First-principles data

C26H18I2N2Pd in No. 2
functional: r²SCAN+SOC
r2SCAN gap with the coupling: 1.66 eV

YbICl2 in No. 12
functional: HSE
calculated least direct gap: 1.01 eV

YPtSn in No. 189
functional: r²SCAN
interband ε2 (3 eV): 18
interband ε2 (5 eV): 8.7

RbHfSe2F in P21/m
functional: r²SCAN+rVV10 shifted to the HSE06 gap
refractive index at long wavelengths: 2.28
electronic permittivity: 5.19
refractive index at 589 nm: 2.54
birefringence at long wavelengths: 0.536
birefringence at 589 nm: 0.924
onset of direct absorption at 1 per μm: 2.50 eV